{"formula": "four-coordinate vacancy with one Si neighbor in the polar phase of HfO2 at a relative chemical potential Δμ(O) of −1.5 eV", "xc": "VASP (PBEsol, Makov-Payne)", "ionic relaxation energy for the first excess electron [eV]": 1.25, "first-electron optical trap depth [eV]": 2.61, "defect correlation energy U [eV]": -0.504}